r2SCAN+rVV10 gives CoSn₂(100) [I4/mcm] with an YGa₂(101̄1) [P6/mmm] overlayer a work per unit area to separate the interface into two free surfaces of 1.54 J m⁻², a minimum interfacial distance of 2.67 angstrom and a contact potential difference V_CPD of -0.28 eV.
r2SCAN+rVV10 gives ZnSnAs₂(101) [I4̄2d] with a Ti₃B₄(001) [Immm] overlayer a minimum interfacial distance of 2.16 angstrom and a potential step due to the interface dipole of -0.71 eV.
r2SCAN meta-GGA gives the GaN/a-In₀.₅Mg₀.₅O₀.₇₆N₀.₃₃ interface (remark: a learned potential made the glass) a mass density of the insulator of 5.070 g/cc and a high-frequency dielectric constant of the insulator of 5.028.
r2SCAN+rVV10 gives the interface between Ru(0001) and SrO-terminated SrTiO₃(001) (cubic perovskite type) (remark: the interface didn't stay intact; this method failed a lab check: a work of adhesion's change between two substrates) a reversible work per unit area to separate the interface into two free surfaces of 0.89 J m⁻², a work of adhesion (capped at twice the metal surface energy) of 0.89 J m⁻² and a contact angle of 137 °.
r2SCAN+rVV10 predicts that the interface between Ga(010) and PtSi(011) (MnP type) has an interfacial distance of 1.75 angstrom.
r2SCAN with hybrid band edges predicts that the 4H-SiC/a-Zr₀.₉Sc₀.₁O₁.₉₅ interface (remark: a learned potential made the glass) has a ΔE_v (barrier for holes) of 2.124 eV.
r2SCAN with HSE06 band edges predicts that a LuSi contact on GaN(0001) (remark: this method failed its lab check) has an electron Schottky barrier of 0.58 eV and a hole Schottky barrier of 2.57 eV.
r2SCAN+rVV10 with HSE06 band edges gives the AlInAs₂(001) [P4̄m2] [zincblende (100)]/AuBr(001) [P4₂/ncm] heterointerface a valence band offset (AlInAs₂ relative to AuBr) of 1.39 eV and a conduction band offset (AlInAs₂ relative to AuBr) of 0.28 eV.